Calculated properties

| Compound | System | Functional | Remark | Mo Bader charge (ground state) [e] | q$_{Bader}$(Mo) with the core hole (hole charge included) [e] |
|---|---|---|---|---|---|
| bare Mo(110) | surface Mo atom (bonded to H and 10 Mo, and to C and Si of the adsorbate; 0.1 Å above the adsorbate-free surface's top heavy atom; one of 2 alike) beside the adsorbed product of the step SiMe3(NMe2) → SiMe3* + NMe2*, coverage 0.89 per nm² | r2SCAN on r2SCAN+rVV10 geometries | the product may have lower forms | 0.11 | -0.33 |